First-principles data

Within AM05, PbSiO3 (P2/c) is found to have a calculated direct gap E_g^dir of 3.28 eV.